DFT results

Mg2UN3 in C2/m | r2SCAN | E_f: -1.31 eV/atom